compound  symmetry  case  functional  ΔE vs. the undeformed cell [meV per atom]  direction-averaged in-plane stress σip (positive for tension) [GPa]
La4CuAlO8  C2/m  -1.2% biaxial strain in the (010) plane  MACE-MPA-0 (machine-learned potential)  2.753  -2.679